When AgGaTe2O8 (C2/m) (on the lattice of AgInTe2O8) is calculated with r2SCAN50, the computed lowest direct bandgap is 5.742 eV.
We ran GGA-PBEsol on PtCuTe4 (P2/m) and found that its V/N is 23.6 A^3/atom.
We ran rev-vdW-DF2 on MoSeTe (R3m, rhombohedral) and found that its elastic constant C13 is 14.84 GPa, its elastic constant C33 is 42.68 GPa, its elastic constant C44 is 16.81 GPa and its polycrystalline Poisson's ratio ν (Hill average) is 0.217.
We ran GGA-PBEsol on CaPtN (P4_2/mmc, tetragonal) and found that its DOS near EF (about ±0.2 eV) is 0.304 states/eV per atom, its arithmetic mean of the Voigt and Reuss shear moduli is 54.52 GPa, its Hill Young's modulus EH is 141.7 GPa, its elastic constant C11 is 381.9 GPa, its elastic constant C12 is 80.51 GPa and its elastic constant C13 is 47.16 GPa.